orthorhombic In2BiSbS6 [#31] by PBEsol+D3 (remark: doubtful: it includes the strain energy of another functional's geometry) → energy relative to the composition-weighted average of InSbS3 and InBiS3 in their Pnma forms 2.725 meV per atom